crystal, symmetry, functional, result
CaTiW(PO4)3, Cc, r2SCAN+U, average volume per atom 13.3 A^3/atom
Ba₃Si₂, P4₃2₁2, r2SCAN shifted to the HSE06 gap, ordinary refractive index at 589 nm 4.08; c-axis refractive index at 589 nm 3.53
Ba₈Ag₅Au, I4̄, r2SCAN, C11 36.8 GPa; C12 11.1 GPa; C13 10.5 GPa; C33 36.0 GPa; C44 2.3 GPa; C66 4.2 GPa
Y₂CoPt₃Si₄, P4̄m2, r2SCAN, Co spin moment magnitude (with SOC) 1.26 Bohr magnetons
Lu₂Pd₂In, P4/mbm, r2SCAN, resistivity–mean free path product along the worst axis 23.2 ×10⁻¹⁶ Ω m²
LaYF₆, P4₂/m, r2SCAN shifted to the HSE06 gap, zero-frequency electronic refractive index 1.52; high-frequency dielectric constant 2.31; refractive index at 589 nm 1.53; long-wavelength Δn 0.000; refractive-index anisotropy at 589 nm 0.000; V_d 100
Eu(H2PO4)2, P1, r2SCAN+rVV10, "electron occupation of the 5d subshell per europium atom 0.7; europium 5d band centre (filled states only, valence band top at zero) -8.06 eV; electron occupation of the 4f subshell per europium atom 7.0; europium 4f band centre (filled states only, valence band top at zero) -0.07 eV; electron occupation of the 1s subshell per hydrogen atom 0.1; hydrogen 1s band centre (filled states only, valence band top at zero) -9.55 eV"
Ce₂Cl₅F₂, Cmmm, HSE06, maximum magnitude of the atomic-sphere moment μ(Ce) 0.52 Bohr magnetons